First-principles data

## SnGeSi$_{2}$O$_{8}$ (C2)
vdW-DF2 results
ΔH$_{f}$: -2.04 eV atom⁻¹

## Al$_{3}$P$_{2}$As (P3m1)
DFT (PBEsol) results
average volume per atom: 21.3 Å³/atom

## WMo$_{3}$S$_{4}$Te$_{4}$ (Pm), neutral Mo-site vacancy (site 2 of 3), cell size N$_{atoms}$ = 24
rev-vdW-DF2 results
average outward displacement of the defect's nearest neighbors: -0.024 Å
maximum displacement of a host atom from its unrelaxed position: 0.508 Å

## Cd$_{3}$SeTe$_{2}$ (Imm2), (010) facet, slab thickness = 20.6 Å
HSE06@PBE results
E$_{vac}$ − E$_{VBM}$: 5.75 eV

## HgInGaTe$_{4}$ (mercury indium gallium telluride) (I$\bar{4}$), Si at the In position, on 1 of 5 sublattice sites
SevenNet-0 (machine-learned potential) results
substitution energy: 0.91 eV

## InSbTe$_{3}$ (R3m), 2D sheet, 2 layers thick
PBE+D3(BJ) results
remark: doubtful
E$_{vac}$ − E$_{VBM}$: 4.51 eV

## MnPSe$_{3}$ (C2/m), 2D sheet, 2 layers thick
rVV10 results
remark: not the ground state
magnetization M: 0.98 Bohr magnetons per atom

## Co2NiSi6 (P-3m1), (11-20) surface, 7.6 Å film
DFT (PBE) results
work function: 4.97 eV